Calculations on the removal of one surface atom as Nb(g) on O-adsorbed Nb(110) (θ = 9.8 O/nm², initially adsorbate-free surface) (0.92 nm² surface cell) with r²SCAN+rVV10 (remark: not checked against measurements; an upper bound) yield a removal energy (at the easiest site found, with any ligands taken from the surface) of 6.56 eV.
With DFT (r2SCAN), we obtain for the Ga–vacancy pair in face-centered cubic gold (in the lowest-energy configuration along its migration path) (remark: a rival form or path lies close; the same calculation in PBEsol missed its lab check) a relaxation volume of -9.3 Å³.
Calculations on Ti at the Hf position complexed with an interstitial H atom in ferroelectric orthorhombic hafnium oxide (charge +2, spin 1/2, about C1 symmetry, nucleus: O with 3 Hf at 2.01 to 2.20 Å, 4.97 Å from the atom with the most spin) with DD-PBE0 on HSE06 geometries (remark: the electron may be partly the host's own) yield an isotropic ¹⁷O hyperfine coupling a of -3.34 MHz, an axial ¹⁷O hyperfine coupling b (A∥ = a + 2b) of -3.46 MHz, a quadrupole coupling eQVzz/h of ¹⁷O of 1.80 MHz and a net spin on the atom (in its Voronoi cell) of 0.019 electrons.
Calculations on Sn on In's site next to a vacancy of P in zinc-blende InP (F-43m) (charge +1, spin 1/2, about Cs symmetry, nucleus: In with 4 P at 2.55 to 2.58 Å, 4.22 Å from the atom with the most spin, mean of 2 alike) with r²SCAN on HSE06 geometries (remark: this charge is never the stable one; the isotropic part lacks core polarization; in a test radical the isotropic part was over 25% off the all-electron value) yield an isotropic ¹¹⁵In hyperfine coupling a of 83.6 MHz and an axial ¹¹⁵In hyperfine coupling b (A∥ = a + 2b) of 5.41 MHz.
Calculations on one sulfur atom captured by a single vacancy in cobalt (Co) (P63/mmc) (FM order, 12 Co around S, vacancy creation included, S from H2S decomposition with H2 evolution) with PBEsol on rescaled RPBE geometries (remark: not checked against measurements) yield a solution energy (without zero-point energy) of 0.42 eV and a solution energy (with zero-point energy from RPBE) of 0.29 eV.
With r²SCAN+rVV10, we obtain for the band of the Si-O stretch of OH bonded to Si (mixed with the motion of the slab's own bonds; the higher in wavenumber of 2 such; 2 modes per cell) at the reacting site before the step O-HfCl3* + glycol → O-HfCl2(OCH2CH2OH)* + HCl (earlier: HfCl4 binds at O-H and loses Cl as HCl) on low-cristobalite SiO2(101) (single-silanol coverage: 4.9 nm⁻²) (cell area 1.6 nm²) a mean length of the stretching bonds of 1.616 Å, a Cartesian force constant between the bond's two atoms (along the bond) of 28.6 eV/Å² and a share of the named motion in the band of 69 %.
Calculations on a Si dangling bond (backed by two O and one Si) with added S near the interface of SiO2 on Si0.75Ge0.25(110) strained to Si (a-SiO2 side of interface 1, d = 1.4 Å) with hybrid DFT (HSE06) (remark: one site in one model; shallow levels aren't counted; a lower structure may be missing; the passivant also bonds to other atoms) yield a stable charge across the gap of Si0.75Ge0.25 of -1 e.
With transition-state theory with Eckart tunneling on ωB97M-V//ωB97X-D3(BJ), we obtain for the gas-phase protolysis MgCp2 + CH3OH → Mg(CH3O)Cp + CpH (remark: this method missed its lab check on rates) a log10 of the rate constant in cm³ molecule⁻¹ s⁻¹ (100 °C, high-pressure limit) of -16.5, a log10 of the rate constant in cm³ molecule⁻¹ s⁻¹ (200 °C, high-pressure limit) of -15.8, a log10 of the rate constant in cm³ molecule⁻¹ s⁻¹ (300 °C, high-pressure limit) of -15.4 and a log10 of the rate constant in cm³ molecule⁻¹ s⁻¹ (400 °C, high-pressure limit) of -15.1.
Calculations on O_i near the m-HfO2(001)/a-SiO2 interface (5.1 Å into the monoclinic HfO2 from interface 2, bonded to 3 Hf + 1 O at charge +2, bonded to 3 Hf at charge -2, Fermi level at the VBM of monoclinic HfO2, against O2 molecules) with HISS (remark: one site in one model; not checked against measurements) yield a formation energy (charge +1) of 0.33 eV.
Calculations on an O atom (bonded to 1 In and 2 Ga; 2.21 Å from the defect) at an O vacancy (charge +2; the missing O was bonded to 1 In and 2 Ga; nearest metals Ga at 1.9 Å, Ga at 2.3 Å, In at 2.5 Å, In at 3.0 Å and Ga at 3.2 Å) in a-InGaZnO (In:Ga:Zn = 2:3:1) with DFT (r2SCAN) (remark: not checked against measurements; a learned potential made the glass; without the cell's charged background, about 0.2 eV higher per unit of positive charge; with the core hole its sign may differ) yield an initial-state O 1s binding-energy shift (relative to its element's mean in the defect-free film) of 0.21 eV and an initial-state O 1s binding-energy shift (relative to the same atom without the defect) of 0.79 eV.
Calculations on the band of the skeletal bend at Mo bonded to four O (mixed with the motion of the slab's own bonds; one mode per cell) at the reacting site after the step O-H* + O-MoO2Cl* → (O)2MoO2* + HCl (earlier: MoO2Cl2 binds at O-H and loses Cl as HCl) on (OH + H)/Si(100)-(2×1) with one pair on every dimer and all pairs oriented alike along the row (cell area 1.2 nm²) with r²SCAN+rVV10 (remark: the product may have lower forms; less sure, as it couples to atoms that were held) yield a share of the named motion in the band of 73 %.
Calculations on an O vacancy with added Cl near the interface of orthorhombic Hf0.5Zr0.5O2(100) on amorphous Al2O3 (a-Al2O3 side of interface 1, d = 0.0 Å) with hybrid DFT (HSE06) (remark: one site in one model; shallow levels aren't counted) yield a stable charge with the Fermi level at the VBM of orthorhombic Hf0.5Zr0.5O2 of 3 e and a stable charge with the Fermi level at the CBM of orthorhombic Hf0.5Zr0.5O2 of -2 e.